DFT results

With PBEsol, we obtain for AlAg<sub>3</sub>Sr<sub>2</sub> (space group Cm) (at the lattice parameters of Sr<sub>2</sub>Zn<sub>3</sub>Al) an electronic density of states near the Fermi level (within about 0.2 eV) of 0.598 states/eV per atom, an isotropically averaged Drude plasma energy of 3.281 eV and a direction-averaged resistivity scaling figure of merit (ρ<sub>0λ</sub>) of 20.89 10⁻¹⁶ Ω m².

With r²SCAN+rVV10, we obtain for Al<sub>2</sub>LaSi<sub>2</sub> (space group P-3m1) (under biaxial strain of +1% in the (0001) plane) an electronic density of states near the Fermi level (within about 0.2 eV) of 0.359 states/eV per atom, an energy relative to the unstrained structure of 1.716 meV/atom and an average in-plane stress (tensile positive) of 1.257 GPa.

With optB86b-vdW, we obtain for RuTaN<sub>2</sub> (space group Pmma) an electronic density of states near the Fermi level (within about 0.2 eV) of 0.573 states/eV per atom.

With HSE06, we obtain for V7Cr (space group I4/mmm) (+3% biaxial strain in the (001) plane) an electronic density of states near the Fermi level (within about 0.2 eV) of 0.922 states/eV per atom, an energy relative to the unstrained structure of 4.426 meV/atom and an average in-plane stress (tensile positive) of 2.790 GPa.

Calculations on VTa<sub>5</sub> (space group P-3m1) with MS-PBEl (remark: doubtful) yield an electronic density of states near the Fermi level (within about 0.2 eV) of 1.343 states/eV per atom.

With HSE06, we obtain for Ga<sub>2</sub>Au<sub>3</sub> (space group P-3m1) an electronic density of states near the Fermi level (within about 0.2 eV) of 0.247 states/eV per atom.

With r2SCAN, we obtain for Cu<sub>3</sub>Ca<sub>2</sub> (space group P-3m1) an electronic density of states near the Fermi level (within about 0.2 eV) of 0.513 states/eV per atom, an isotropically averaged Drude plasma energy of 5.038 eV, an intraband plasma energy for polarisation parallel to the basal plane of 5.647 eV, a bare c-axis plasma frequency ω<sub>p</sub>,c of 3.514 eV, a direction-averaged resistivity scaling figure of merit (ρ<sub>0λ</sub>) of 13.61 10⁻¹⁶ Ω m² and a (ρλ)_ab of 11.30 10⁻¹⁶ Ω m².

With rVV10, we obtain for MoOBr<sub>2</sub>I<sub>2</sub> (space group C2/m) (+1.5% biaxial strain parallel to (001), zero out-of-plane strain) an electronic density of states near the Fermi level (within about 0.2 eV) of 0.318 states/eV per atom, an energy relative to the unstrained structure of 5.082 meV/atom and an average in-plane stress (tensile positive) of 1.872 GPa.

Calculations on PbGe<sub>3</sub>Si (space group Imm2) (ε_[010] = +3%, uniaxial) with PBEsol yield an electronic density of states near the Fermi level (within about 0.2 eV) of 0.117 states/eV per atom, an energy relative to the unstrained structure of 4.800 meV/atom and a tension-positive uniaxial stress of 1.949 GPa.

With HSE06, we obtain for PtZr (space group Pmma) (at the lattice parameters of TiPt) an electronic density of states near the Fermi level (within about 0.2 eV) of 0.505 states/eV per atom and an average Fermi velocity of 6.194 10⁵ m/s.

Calculations on ZnCoZr (space group Cmcm) (ε_[001] = -1.6%, uniaxial) with PBEsol yield an electronic density of states near the Fermi level (within about 0.2 eV) of 0.592 states/eV per atom, an energy relative to the unstrained structure of 1.909 meV/atom and a tension-positive uniaxial stress of -2.612 GPa.

Calculations on Pb<sub>2</sub>In<sub>7</sub> (space group P-31m) with r2SCAN (remark: doubtful) yield an electronic density of states near the Fermi level (within about 0.2 eV) of 0.455 states/eV per atom.

With r2SCAN, we obtain for ZrWN (space group P31m) (on the lattice of TiWN) an electronic density of states near the Fermi level (within about 0.2 eV) of 0.270 states/eV per atom.

Calculations on Y<sub>2</sub>Lu<sub>3</sub>Mg (space group P4/mmm) (at the lattice parameters of MgLa<sub>3</sub>Y<sub>2</sub>) with r2SCAN (remark: doubtful: it relaxed to a cell whose proportions differ from the given one's by over 8%) yield an electronic density of states near the Fermi level (within about 0.2 eV) of 1.554 states/eV per atom.

With PBEsol, we obtain for CoZn<sub>3</sub>N (space group P4/mmm) (ε_[001] = -1%, uniaxial) an electronic density of states near the Fermi level (within about 0.2 eV) of 0.378 states/eV per atom, a spin polarization near E<sub>F</sub> of 3.50 %, a maximum site-projected spin moment of 0.499 Bohr magnetons, an energy relative to the unstrained structure of 1.030 meV/atom and a tension-positive uniaxial stress of -2.651 GPa.

With OFR2, we obtain for Ge3C (space group R3m) an electronic density of states near the Fermi level (within about 0.2 eV) of 0.128 states/eV per atom.

With WC, we obtain for alpha′-Ag3In (space group Pm-3m) (+1% uniaxial strain along [111]) an electronic density of states near the Fermi level (within about 0.2 eV) of 0.298 states/eV per atom and an average Fermi velocity of 12.19 10⁵ m/s.

Calculations on SnScMg<sub>2</sub> (space group P4/mmm) (under biaxial strain of +2.4% in the (001) plane) with PBEsol yield an electronic density of states near the Fermi level (within about 0.2 eV) of 0.397 states/eV per atom, an average Fermi velocity of 6.141 10⁵ m/s, an energy relative to the unstrained structure of 10.39 meV/atom and an average in-plane stress (tensile positive) of 3.092 GPa.

Calculations on CuIn2SnBi (space group P3m1) with HSE06 yield an electronic density of states near the Fermi level (within about 0.2 eV) of 0.443 states/eV per atom.

With HSE06, we obtain for Zn<sub>3</sub>AuPt<sub>2</sub> (space group P4/mmm) (at 1.5 GPa) an electronic density of states near the Fermi level (within about 0.2 eV) of 0.197 states/eV per atom.

With rev-vdW-DF2, we obtain for NbVW2 (space group Fm-3m) an electronic density of states near the Fermi level (within about 0.2 eV) of 0.728 states/eV per atom and an average Fermi velocity of 6.311 10⁵ m/s.

With LDA, we obtain for LaBaN<sub>4</sub> (space group C2) an electronic density of states near the Fermi level (within about 0.2 eV) of 0.545 states/eV per atom.

Calculations on AlZn<sub>4</sub>Pt<sub>2</sub>Si (space group P-6m2) with HSE12s yield an electronic density of states near the Fermi level (within about 0.2 eV) of 0.131 states/eV per atom.

Calculations on AuTa (space group P4/mmm) with r2SCAN yield an electronic density of states near the Fermi level (within about 0.2 eV) of 0.609 states/eV per atom, an average Fermi velocity of 6.724 10⁵ m/s, an isotropically averaged Drude plasma energy of 6.858 eV, an intraband plasma energy for polarisation parallel to the basal plane of 7.523 eV, a bare c-axis plasma frequency ω<sub>p</sub>,c of 5.283 eV and a direction-averaged resistivity scaling figure of merit (ρ<sub>0λ</sub>) of 7.887 10⁻¹⁶ Ω m².

Calculations on RuCoSrGe<sub>2</sub> (space group I-4m2) with GAM yield an electronic density of states near the Fermi level (within about 0.2 eV) of 0.516 states/eV per atom.

With PBEsol+D3, we obtain for ordered TlOCl<sub>0.5</sub>I<sub>0.5</sub> (space group Pmm2) (under biaxial strain of +1.2% in the (001) plane) an electronic density of states near the Fermi level (within about 0.2 eV) of 0.131 states/eV per atom.

Calculations on Cu<sub>2</sub>TaW (space group P-6m2) with PBEsol yield an electronic density of states near the Fermi level (within about 0.2 eV) of 0.684 states/eV per atom, an average Fermi velocity of 4.581 10⁵ m/s, an isotropically averaged Drude plasma energy of 5.801 eV, an intraband plasma energy for polarisation parallel to the basal plane of 6.323 eV, a bare c-axis plasma frequency ω<sub>p</sub>,c of 4.580 eV and a direction-averaged resistivity scaling figure of merit (ρ<sub>0λ</sub>) of 7.849 10⁻¹⁶ Ω m².

With LDA, we obtain for W3Ru (space group Fm-3m) an electronic density of states near the Fermi level (within about 0.2 eV) of 1.030 states/eV per atom and an average Fermi velocity of 4.204 10⁵ m/s.

Calculations on TlFe<sub>6</sub>Ge (space group P4/mmm) with HSE06 yield an electronic density of states near the Fermi level (within about 0.2 eV) of 0.400 states/eV per atom, a spin polarization near E<sub>F</sub> of -39.44 % and a maximum site-projected spin moment of 3.190 Bohr magnetons.

With LDA, we obtain for TiAgAl2 (space group P4/mmm) an electronic density of states near the Fermi level (within about 0.2 eV) of 0.549 states/eV per atom and an average Fermi velocity of 3.797 10⁵ m/s.

With SCAN, we obtain for Al<sub>2</sub>Os<sub>2</sub>LaB (space group P4/mmm) an electronic density of states near the Fermi level (within about 0.2 eV) of 0.303 states/eV per atom.

With r²SCAN+SOC, we obtain for tau-manganese aluminum (space group P4/mmm) (ε_[100] = -0.5%, uniaxial) an electronic density of states near the Fermi level (within about 0.2 eV) of 0.505 states/eV per atom, a maximum site-projected spin moment of 2.850 Bohr magnetons and a max. abs. orbital moment on a single atom of 0.012 Bohr magnetons. In the lab, unstrained MnAl (τ, P4/mmm) shows an ordered moment of 1.94 μB (for Mn).